Calculated properties

compound & space group & functional & mean atomic volume [Å^3/atom] \\
\hline
hexagonal LuGaO3 & P6_3/mmc & PBEsol+D3(BJ) & 11.8 \\